Calculated properties

## tetragonal Al<sub>2</sub>GeSe(110) in No. 122
band alignment in G0W0 (on r²SCAN's bands) results
ionisation energy of the most stable surface (G₀W₀): 6.00 eV
G0W0 electron affinity of the most stable surface: 3.90 eV